Computed values

Within CHGNet 0.3.0 (machine-learned potential), orthorhombic SiGe in #51 is found to have an atomic volume of 22.0 A^3/atom.